DFT results

We ran harmonic transition-state theory on RPBE//rev-vdW-DF2 on the reaction Ru(C6H6)(chd)* → Ru(cyclo[CH2CHCHCHCHCH])(C6H6)* + H* on Ru(0001) precovered with 1.3 chd per nm² (1.59 nm² cell, chd: 1,3-cyclohexadiene) (remark: the search may have missed a lower arrangement of the layer; may be too fast, as any rise to the separated fragments isn't counted; the reactant is unbound in this method, so this means little) and found that its log₁₀ of the forward rate constant k$_{f}$ (s⁻¹) at 200 °C is 8.6, its log₁₀ of the forward rate constant k$_{f}$ (s⁻¹) at 300 °C is 9.3 and its log₁₀ of the forward rate constant k$_{f}$ (s⁻¹) at 400 °C is 9.9.
When N$_{2}$H$_{4}$* → 2 NH$_{2}$* on NH-precovered Rh(111) (7.9 NH/nm²) (1.01 nm² cell) is calculated with harmonic transition-state theory on r2SCAN+rVV10//rev-vdW-DF2 (remark: the same calculation in rev-vdW-DF2 missed its lab check on clean surfaces' barriers; the layer rearranges into a higher form than its reference, and a lower one may exist; the barrier may be too high, as the path starts above the reactants' lowest state; the slab's lower magnetic state isn't used), the log₁₀ of the forward rate constant k$_{f}$ (s⁻¹) at 200 °C is 4.4, the log₁₀ of the forward rate constant k$_{f}$ (s⁻¹) at 300 °C is 5.8, the log₁₀ of the forward rate constant k$_{f}$ (s⁻¹) at 400 °C is 6.8 and the log10(k$_{rev}$/s⁻¹) at 300 °C, per site at unit coverages is 1.9.
When AlCl$_{2}$* → AlCl* + Cl* on Mo(321) is calculated with harmonic transition-state theory on RPBE//rev-vdW-DF2, the log₁₀ of the forward rate constant k$_{f}$ (s⁻¹) at 200 °C is 11.7, the log₁₀ of the forward rate constant k$_{f}$ (s⁻¹) at 300 °C is 11.9, the log₁₀ of the forward rate constant k$_{f}$ (s⁻¹) at 400 °C is 12.0 and the log10(k$_{rev}$/s⁻¹) at 300 °C, per site at unit coverages is 4.4.
We ran harmonic transition-state theory on rev-vdW-DF2 on the MoSi$_{2}$(110) surface step MoO$_{2}$Cl$_{2}$(a) → MoOCl$_{2}$(a) + O(a) (tetragonal phase, Mo/Si-terminated) (remark: this method missed its lab check on barriers; it probably has a faster way to split) and found that its log₁₀ of the forward rate constant k$_{f}$ (s⁻¹) at 200 °C is 9.4, its log₁₀ of the forward rate constant k$_{f}$ (s⁻¹) at 300 °C is 10.1, its log₁₀ of the forward rate constant k$_{f}$ (s⁻¹) at 400 °C is 10.6, its log10(k$_{rev}$/s⁻¹) at 300 °C, per site at unit coverages is 7.4 and its log10 of the reactive sticking coefficient at 300 °C is 0.0.
When cyclo[C(CH$_{2}$CH$_{3}$)(SiH$_{3}$)CHCHCHCH]* decomposition to adsorbed ethylcyclopentadienyl and SiH$_{3}$* over Si-terminated NiSi$_{2}$(111) is calculated with harmonic transition-state theory on r2SCAN+rVV10//rev-vdW-DF2 (remark: the same calculation in rev-vdW-DF2 missed its lab check on barriers), the log₁₀ of the forward rate constant k$_{f}$ (s⁻¹) at 200 °C is 4.6, the log₁₀ of the forward rate constant k$_{f}$ (s⁻¹) at 300 °C is 6.2, the log₁₀ of the forward rate constant k$_{f}$ (s⁻¹) at 400 °C is 7.3, the log10(k$_{rev}$/s⁻¹) at 300 °C, per site at unit coverages is -4.2 and the log10 of the reactive sticking coefficient at 300 °C is -4.3.
We ran harmonic transition-state theory on RPBE//rev-vdW-DF2 on the elementary step Ir(CH$_{2}$CHCCH$_{2}$)* + * → Ir* + CH$_{2}$CHCCH$_{2}$* on Ir(211) (remark: the saddle is mainly another motion than the bond's breaking) and found that its log₁₀ of the forward rate constant k$_{f}$ (s⁻¹) at 200 °C is 2.1, its log₁₀ of the forward rate constant k$_{f}$ (s⁻¹) at 300 °C is 4.1, its log₁₀ of the forward rate constant k$_{f}$ (s⁻¹) at 400 °C is 5.5 and its log10(k$_{rev}$/s⁻¹) at 300 °C, per site at unit coverages is 4.6.
When the dissociation step MoO(NH)(ad) → MoO(ad) + NH(ad) on β-Mo$_{2}$N(001) with mixed Mo/N termination is calculated with harmonic transition-state theory on rev-vdW-DF2 (remark: this method missed its lab check on barriers), the log₁₀ of the forward rate constant k$_{f}$ (s⁻¹) at 200 °C is -5.6, the log₁₀ of the forward rate constant k$_{f}$ (s⁻¹) at 300 °C is -2.3, the log₁₀ of the forward rate constant k$_{f}$ (s⁻¹) at 400 °C is -0.1 and the log10(k$_{rev}$/s⁻¹) at 300 °C, per site at unit coverages is 5.3.
When H$_{2}$* dissociation into 2 H* on the Si-terminated (112) surface of tetragonal WSi$_{2}$ is calculated with harmonic transition-state theory on rev-vdW-DF2 (remark: this method missed its lab check on barriers), the log₁₀ of the forward rate constant k$_{f}$ (s⁻¹) at 200 °C is 3.4, the log₁₀ of the forward rate constant k$_{f}$ (s⁻¹) at 300 °C is 4.4, the log₁₀ of the forward rate constant k$_{f}$ (s⁻¹) at 400 °C is 5.1, the log10(k$_{rev}$/s⁻¹) at 300 °C, per site at unit coverages is -1.4 and the log10 of the reactive sticking coefficient at 300 °C is -6.8.